Simulation summary

compound; symmetry; functional; result
In2GeSe; I-42d; Boltzmann equation in r²SCAN+rVV10; "coherence fraction κ_C/(κ_P + κ_C) at 300 K from r2SCAN BTE calculations 2.00 %; lattice thermal conductivity anisotropy ratio κ_max/κ_min at 300 K (BTE, r2SCAN) 1.05; lowest directional κ_L at 300 K (r2SCAN, phonon BTE) 6.21 W/mK; mean relative phonon linewidth at 300 K (BTE, r2SCAN) 1.60 %; mean phonon thermal conductivity κ_ph at 300 K calculated using r2SCAN with van der Waals corrections 6.43 W/mK"
orthorhombic Pd3Cs2S4; Fmmm; Boltzmann equation in r²SCAN; "coherence fraction κ_C/(κ_P + κ_C) at 300 K from r2SCAN BTE calculations 2.50 %; κ_L,max/κ_L,min (r2SCAN, 300 K) 9.56; minimum over directions of the r2SCAN lattice thermal conductivity (LTC) at 300 K 0.41 W/mK; mean fractional phonon linewidth ⟨Γ/ω⟩ at T = 300 K from r²SCAN 1.4 %; average lattice thermal conductivity at 300 K from the Boltzmann transport equation with r2SCAN 2.69 W/mK"
monoclinic Zr8O2N3; C2/m; Boltzmann equation in r²SCAN; "coherence fraction κ_C/(κ_P + κ_C) at 300 K from r2SCAN BTE calculations 1.00 %; mean relative phonon linewidth at 300 K (BTE, r2SCAN) 0.50 %"
chalcopyrite InLiTe2; -; Boltzmann equation in r²SCAN; "coherence fraction κ_C/(κ_P + κ_C) at 300 K from r2SCAN BTE calculations 1.30 %; lattice thermal conductivity anisotropy ratio κ_max/κ_min at 300 K (BTE, r2SCAN) 1.38; minimum over directions of the r2SCAN lattice thermal conductivity (LTC) at 300 K 4.63 W/mK; mean relative phonon linewidth at 300 K (BTE, r2SCAN) 1.28 %; average lattice thermal conductivity at 300 K from the Boltzmann transport equation with r2SCAN 5.21 W/mK"